{"formula": "KLu2FeSe6", "sg": "R-3, no. 148", "xc": "DFT (PBEsol)", "energy of formation [eV per atom]": -0.94}
{"formula": "Sc3AlGeO8", "sg": "Cm, no. 8", "xc": "MACE-MPA-0+D3(BJ) (machine-learned potential)", "shear modulus (Hill average) [GPa]": 51.03, "Young's modulus (Hill average) [GPa]": 135.4, "Poisson's ratio (Hill average)": 0.327, "longitudinal speed of sound in a polycrystal [km/s]": 6.956, "transverse speed of sound in a polycrystal [km/s]": 3.530, "elastic Debye temperature [K]": 524.9}
{"formula": "CsNaHgSe2", "sg": "I-4m2", "xc": "PET-OMat-S (machine-learned potential)", "bulk modulus [GPa]": 17}
{"formula": "Mg3YZn4", "sg": "P4/mmm", "xc": "DFT (PBEsol)", "remark": "without LO-TO splitting", "top optical phonon [cm⁻¹]": 257}
{"formula": "W2V3", "sg": "Fmmm, no. 69", "case": "in the unit cell of Ta2V3", "xc": "r2SCAN meta-GGA", "lowest optical phonon at the zone centre (negative if imaginary) [cm⁻¹]": 84.33}
{"formula": "NiAgCu3", "sg": "Imm2, no. 44", "case": "(001) plane strained biaxially by -1.5%", "xc": "DFT (PBEsol)", "lowest optical phonon at the zone centre (negative if imaginary) [cm⁻¹]": 103.9}
{"formula": "Na2SrSnS4", "sg": "I-42m, no. 121", "xc": "r2SCAN meta-GGA", "remark": "without LO-TO splitting", "top optical phonon [cm⁻¹]": 346}
{"formula": "Cd6SeTe3S2", "sg": "C2", "xc": "r2SCAN meta-GGA", "remark": "doubtful: it includes the strain energy of another functional's geometry", "energy of formation [eV per atom]": -0.50}
{"formula": "TaCu3", "sg": "Fm-3m", "xc": "MACE-MPA-0 (machine-learned potential)", "remark": "without LO-TO splitting", "top optical phonon [cm⁻¹]": 196}
{"formula": "FeCo2PdN", "sg": "P4/mmm, no. 123", "case": "[110]–[001] shear strain: +2.25%", "xc": "DFT (PBEsol)", "density of states within about 0.2 eV of the Fermi level [states/eV per atom]": 0.915, "spin polarisation near the Fermi level [%]": -60.35, "largest spin moment on one atom [μB]": 2.506, "energy relative to the unstrained cell [meV/atom]": 1.532, "shear stress [GPa]": 2.037}
{"formula": "CO2", "sg": "P4_2/mnm, no. 136", "case": "external pressure of 2 GPa", "xc": "r2SCANh", "calculated band gap [eV]": 8.13}
{"formula": "HfCo2Cu", "sg": "P4/mmm, no. 123", "xc": "BLYP", "net moment [μB per atom]": 0.18}
{"formula": "In2B5N6P", "sg": "R3m, no. 160", "xc": "DFT (PBEsol)", "energy of formation [eV per atom]": -0.14}
{"formula": "HgAsP", "sg": "R3m, no. 160", "xc": "DFT (PBEsol)", "lowest optical phonon at the zone centre (negative if imaginary) [cm⁻¹]": 19.69}
{"formula": "Pt5In", "sg": "P-62m, no. 189", "case": "(0001) plane strained biaxially by -1.6%", "xc": "DFT (PBEsol)", "remark": "without LO-TO splitting", "top optical phonon [cm⁻¹]": 188}
{"formula": "LaRh2B2P", "sg": "I4/mmm, no. 139", "xc": "HSE06 hybrid DFT", "calculated band gap [eV]": 0.00}